Simulation summary

AlP3Si (Pnma) by DFT-r2SCAN => ΔHf -0.38 eV per atom